Computed values

compound  space group  system  functional  remark  formation energy from the elements [eV per atom]  experimental value
TiNb2Al9  C2/m  -  PBE  doubtful: it includes the strain energy of another functional's geometry  -0.42  -
HfWTe8  P422  -  PET-OMat-S (machine-learned potential)  -  -0.24  -
K2AgSb  Cmcm  -  PBE  -  -0.41  -
ZrTi2N3  I4/mmm  -  PBE  doubtful: it includes the strain energy of another functional's geometry  -1.75  -
Hf2ZrTa3N6  P3m1  -  PET-MAD-S 1.6 (machine-learned potential)  -  -1.62  -
CuAgBr2  R3m  -  RPBE  doubtful: it includes the strain energy of another functional's geometry  -0.27  -
Ga3Ge2  R-3m  -  PET-OMAD-S (machine-learned potential)  -  0.12  -
InSbSTe2  R3m  -  PET-OMat-S+D3(BJ) (machine-learned potential)  -  -0.23  -
ZnAl2Se4  Fd-3m  -  SevenNet-l3i5 (machine-learned potential)  -  -0.81  -
NbMoSe4  Cm  two-dimensional structure, 1-layer-thick film  PBE+D3(BJ)  -  -0.63  -
In3Sb3SeTe5S3  Cm  -  PBE  doubtful: it includes the strain energy of another functional's geometry  -0.24  -
TiV3CoPd3Si4  Pm  -  PBEsol  -  -0.65  -
Si2AsP  -  two-dimensional structure  LDA  -  -0.06  -
WMoSe2Te2  P-6m2  -  rev-vdW-DF2  -  -0.34  -
Na2S  Pnma  -  PET-OMAD-S (machine-learned potential)  -  -1.04  Na2S (cubic, Fm-3m): formation enthalpy -372 kJ/mol, or -1.29 eV/atom (298 K)
NiSi2  I4/mcm  -  PBE  doubtful: it includes the strain energy of another functional's geometry  -0.22  NiSi2 (Fm-3m): formation enthalpy -86.5 kJ/mol (298 K)
orthorhombic NiSi  Pnma  -  PW91  doubtful: it includes the strain energy of another functional's geometry  -0.48  formation enthalpy -89.6 kJ/mol (298 K)
Li2PNO6  R32  -  RPBE  doubtful: it includes the strain energy of another functional's geometry  -1.38  -
Ni4GeSi  Pmn21  -  r2SCAN  doubtful: it includes the strain energy of another functional's geometry  -0.38  -
PbSiN2  P3m1  two-dimensional structure, 1-layer-thick film  PET-OMat-S+D3(BJ) (machine-learned potential)  -  -0.17  -
BaSrHfZrO6  Pmmm  -  SevenNet-0 (machine-learned potential)  -  -3.33  -
MoGeSi  I4mm  -  PBE  -  -0.29  -
Cu3TaSe3S  R3m  -  r2SCAN  doubtful: it includes the strain energy of another functional's geometry  -0.64  -
CsRbScInF6  F-43m  -  LDA  doubtful: it includes the strain energy of another functional's geometry  -3.22  -
AgCoNiAl3  P3m1  -  PBE  -  -0.35  -
In2TeSe  R3m  sheet, 1 layer  PBE+D3(BJ)  -  -0.29  -
Ba2CaReS6  I4/m  -  PET-OMat-S (machine-learned potential)  -  -1.24  -
PtPd2NiSi3Ge  Pm  -  LAK  doubtful: it includes the strain energy of another functional's geometry  -0.34  -
SnPtSe2S2  -  sheet  PBEsol  -  -0.42  -
NiIr2Si6  Immm  -  PBEsol  -  -0.53  -
Hf4SnGeSi2O16  P-4m2  -  PBEsol  -  -2.92  -
Ga3AlN4  Cm  -  WC  doubtful: it includes the strain energy of another functional's geometry  -0.96  -